compound & symmetry & case & method & remark & result \\
\hline
F-decorated V_N near the interface between HfO2 and GaN(0001) & - & 1.5 Å deep in GaN, interface 1, Ga-face (0001) GaN/HfO2 & DFT (r2SCAN) & one site in one model; the defect moves or rebonds away from this site; includes a wider rearrangement of the stack; not checked against measurements & F binding energy (positive if bound) relative to interstitial F 5.1 Å into GaN, Fermi level at the GaN VBM 3.39 eV; binding energy of F (positive for bound) referenced to the F interstitial 5.1 Å deep in GaN, EF at midgap of GaN 3.18 eV \\
surface reaction HCOOH(ads) → HCOO(ads) + H(ads) on Cp-covered Ru(0001) (1.9 Cp nm⁻²) & - & supercell area of 1.59 nm² & RPBE//rev-vdW-DF2 & not checked against measurements & reaction energy with each species adsorbed separately -1.12 eV \\
Si on Hf's site near the interface of orthorhombic Hf0.5Zr0.5O2(100) on amorphous SiO2 & - & 0.1 Å into the amorphous SiO2 from interface 1, at a site bonded to 6 O & DFT (r2SCAN) & one site in one model; a metastable level in HSE06; includes a wider rearrangement of the stack; not converged with the cell's size; the same calculation in HSE06 missed its lab check & CTL (-1/-2) relative to the o-Hf0.5Zr0.5O2 VBM 3.76 eV \\
the gas-phase dissociation Sb(tBu)Cl2⁺ → SbCl2 + tBu⁺ & - & - & ωB97M-V//ωB97X-D3(BJ) & not checked against measurements & energy of dissociation at 0 K 0.41 eV \\
α-Ga2O3 (R-3c) with Ge on 3.12% of the Ga sites (1.3×10²¹ cm⁻³) & - & periodic array of neutral dopants, at the undoped r2SCAN lattice, no spin-orbit coupling & HSE06 on r2SCAN geometries & not checked against measurements & EF − EC (rigid-band approximation, undoped host at the same electron concentration) 1.294 eV; density of states at the Fermi energy for a rigid-band model of the pristine host with equal electron density 1.9e+21 per eV per cm³ \\
CuAu-I GaAlAs2 & - & interstitial silicon atom, ordered phase of the alloy & hybrid DFT (HSE06) & a lower state may be missing; a charge may not be stable; this method missed its lab check & transition level (0/2−) above Ev 1.74 eV; transition level (0/2−) below Ec 0.11 eV \\
one Ca atom on free-standing monolayer 1H-WSe2 with two neighbouring empty Se columns & - & - & RPBE on r2SCAN+rVV10 geometries & not checked against measurements; an electronic state is unsure; the highest hop lies on one face, not in the crossing; assumes that the spin changes freely; leaving the opening costs more & penetration barrier through the sheet from the landing site 2.01 eV \\
a free-standing (101) film of 3 cation layers cut from monoclinic (P21/c) HfO2 & - & bare & r2SCAN+rVV10 & not checked against measurements; the film left that phase as it relaxed, and what it became depends on the search & excess normal force per unit width per face along the 5.18 Å cell edge (positive in tension) 2.06 N/m; surface excess stress per side of the slab, at right angles to the 5.18 Å cell axis (negative if compressive) 2.18 N/m; magnitude of the shear component of the excess stress per face along the 5.18 Å axis 4.53 N/m \\
baddeleyite (ZrO2) & - & tantalum–oxygen complex (Ta_Zr–O_i), charge 0, spin 1/2, about C1 symmetry, nucleus: Zr with 8 O at 2.05 to 2.39 Å, 2.19 Å from the atom with the most spin & hybrid DFT (HSE06) & this charge is never the stable one; the isotropic part is numerically unsure by about 3 MHz; the isotropic part lacks core polarization & ⁹¹Zr hyperfine interaction tensor eigenvalue closest to zero 11.5 MHz; intermediate-magnitude principal value of the ⁹¹Zr hyperfine tensor 12.5 MHz; largest-magnitude principal value of the ⁹¹Zr hyperfine tensor 13.5 MHz \\
4H-SiC & P63mc & Si on C's site next to interstitial F, 4H polytype, charge 0, spin 1/2, on the hexagonal site of C, about Cs symmetry, nucleus: F with 4 Si at 1.90 to 2.07 Å, part of the defect, 1.9 Å from the atom with the most spin & r2SCAN on HSE06 geometries & this charge is never the stable one & Voronoi spin population of the atom 0.074 electrons \\
bixbyite (Ia-3) In2O3 with a hydroxylated (111) face carrying bridging OH at an areal density of 3.4 nm⁻² & - & surface In atom (bonded to 4 O, and to 2 F of the adsorbate; 1.7 Å below the adsorbate-free surface's top heavy atom) beside reacted MoF6 (split into F5MoO (with O from the slab, on In) and F (on In)), adsorbate coverage of 0.56 per nm² & HSE06 ΔSCF on r2SCAN+rVV10 geometries & its lab check passed, but had no case like this; its calibration, in a metal, may not carry over; other products may be lower & BE(In 3d5/2) relative to E_vac of the surface prior to adsorption (single-line experimental calibration) 448.99 eV \\
reaction CH* → C* + H* on Si-terminated tetragonal WSi2(112) precovered with 4.8 F per nm² & - & supercell area of 1.24 nm² & harmonic transition-state theory on RPBE//rev-vdW-DF2 & the surface itself rearranges & base-10 logarithm of the forward reaction rate constant in s⁻¹ at 200 °C -5.0; base-10 logarithm of the forward reaction rate constant in s⁻¹ at 300 °C -1.8; base-10 logarithm of the forward reaction rate constant in s⁻¹ at 400 °C 0.5; log10 of the reverse rate constant in s⁻¹ at 300 °C, per site at unit coverages 7.8 \\
shorted FeCAP made of (001)-oriented Pca21 Hf0.5Zr0.5O2 and (111)-oriented, titanium-terminated TiN electrodes & - & film 8 cation planes thick, ordered alloy, rock-salt TiN strained in-plane to the film, abrupt one-domain model, polarization measured against cubic fluorite, W-for-metal substitution in the electrode's first plane at the top interface, polarization toward the top interface & TASK on r2SCAN+rVV10 geometries & not checked against measurements; the reference film became distorted at an interface & top-interface electron barrier change from the unmodified interface 1.43 eV \\
the gas-phase protolysis Ti(N(CH3)2)2Cl2 + HCl → Ti(N(CH3)2)Cl3 + HN(CH3)2 & - & - & transition-state theory with Eckart tunneling on ωB97M-V//ωB97X-D3(BJ) & this method missed its lab check on rates; overstated, as the saddle lies below the reactants & log₁₀ of the second-order rate constant (cm³ molecule⁻¹ s⁻¹) in the infinite-pressure limit at 100 °C -12.6; log₁₀ of the second-order rate constant (cm³ molecule⁻¹ s⁻¹) in the infinite-pressure limit at 200 °C -12.7; log₁₀ of the second-order rate constant (cm³ molecule⁻¹ s⁻¹) in the infinite-pressure limit at 300 °C -12.8; log₁₀ of the second-order rate constant (cm³ molecule⁻¹ s⁻¹) in the infinite-pressure limit at 400 °C -12.9 \\
clean GaN(10-10) & - & Cl atom (bonded to Si, and to Ga of the surface; Cl-Si 2.48 Å, Cl-surface Ga 2.31 Å) of intact adsorbed Si2Cl6, adsorbate coverage of 1.01 per nm² & PBEsol ΔSCF on r2SCAN+rVV10 geometries & not checked against measurements; partly dissociated, with a bond stretched by over 18%; at best metastable, as a reacted form is lower & Cl 2p3/2 XPS chemical shift referenced to the Cl atom bonded to Si in the free Si2Cl6 molecule -2.36 eV \\
surface reaction SiH2Cl2* → SiH2Cl* + Cl* on the (100) face of δ-Ni2Si (lattice axes ordered b < a < c) with Ni termination and 22.9 preadsorbed Ni per nm² & - & supercell area of 1.05 nm² & RPBE//rev-vdW-DF2 & not checked against measurements; an adsorbed state may be short-lived; it may split as it lands & reaction energy with each species adsorbed separately -2.09 eV \\
the gas-phase insertion WF6 + GeH2 → W(GeH2F)F5 & - & - & ωB97X-D3(BJ) & - & Hirshfeld charge on W in the product 0.83 e; Hirshfeld charge on Ge in the product 0.34 e \\
Rh & Fm-3m & cleavage through a sheet of Ca on Rh sites in the (111) plane, 4.0 Ca atoms/nm² (1 per 4 primitive in-plane cells), charge-neutral supercell, cleavage plane between atomic layers 2.19 Å apart, Ca in the crystal prior to cleavage & DFT (r2SCAN) & r2SCAN probably overstates the clean faces' magnetism & net Bader charge of calcium 1.19 e; closest Ca-Rh contact 2.687 angstrom; expansion perpendicular to the sheet 0.18 angstrom \\
gaseous Mg(OH)(hfac) & - & name: (hexafluoroacetylacetonato)(hydroxo)magnesium & binary-encounter-Bethe (BEB) theory on Hartree-Fock orbitals with an ωB97M-V threshold & not checked against measurements & total cross section for ionization by electron impact at 100 eV 18.2 Å²; total cross section for ionization by electron impact at 200 eV 16.5 Å²; total cross section for ionization by electron impact at 500 eV 10.8 Å²; total cross section for ionization by electron impact at 1000 eV 6.81 Å² \\
elementary step Pt(CH3)* + * → Pt(CH2)* + H* on Pt(111) & - & - & harmonic transition-state theory on RPBE//rev-vdW-DF2 & the barrier may be too low, as DFT didn't follow the whole path & base-10 logarithm of the forward reaction rate constant in s⁻¹ at 200 °C 2.3; base-10 logarithm of the forward reaction rate constant in s⁻¹ at 300 °C 4.0; base-10 logarithm of the forward reaction rate constant in s⁻¹ at 400 °C 5.3; log10 of the reverse rate constant in s⁻¹ at 300 °C, per site at unit coverages 7.0 \\
indium gallium oxide (amorphous, 3 In per 1 Ga) & - & In atom (bonded to 5 O; to 6 O without the defect; 2.52 Å from the defect) at an O vacancy (charge +2; the missing O was bonded to 3 In and 1 Ga; nearest metals In at 2.2 Å, Ga at 2.2 Å, In at 2.3 Å, In at 2.5 Å and In at 3.3 Å) & DFT (r2SCAN) & not checked against measurements; a learned potential made the glass; the structure isn't a minimum in HSE06; without the cell's charged background, about 0.2 eV higher per unit of positive charge; with the core hole its sign may differ & initial-state In 1s core-level shift (CLS) from the mean In binding energy in the defect-free film -0.19 eV; defect-induced initial-state shift in the In 1s binding energy of the same atom 0.60 eV \\
LuCu2 & Imma & - & DFT-PBEsol & not checked against measurements & a-axis Drude plasma energy squared 35.5 eV²; (ħω_p,b)² 19.0 eV²; ħ²ω_p² (Drude, E ∥ c) 16.9 eV² \\
amorphous Si2N2O with 1.7 NH2, 3.4 OH and 3.4 NH per nm² & - & O atom (bonded to C and Hf; accepting an H bond from N; one of 4 alike) of intact adsorbed Hf(OMe)4, coverage 0.85 per nm² & HSE06 ΔSCF on r2SCAN+rVV10 geometries & its lab check passed, but had no case like this; one small patch, and a learned potential made the glass; the surface is metastable, as it has a lower form & BE(O 1s) relative to E_vac of the surface prior to adsorption (single-line experimental calibration) 536.23 eV; O 1s binding energy shift relative to the substrate peak -0.09 eV \\
reaction TaH3Cp2(g) + Si2Cl6(g) + 19/6 H2(g) → TaSi2(s) + 10/3 CH3CCH(g) + 6 HCl(g) & - & - & rev-vdW-DF2 & this method missed its lab check, putting depositions too far uphill & ΔE_elec of reaction 8.19 eV; reaction free energy at 200 °C with each gas at 1 bar 4.61 eV; reaction free energy at 300 °C with each gas at 1 bar 3.87 eV; reaction free energy at 400 °C with each gas at 1 bar 3.14 eV \\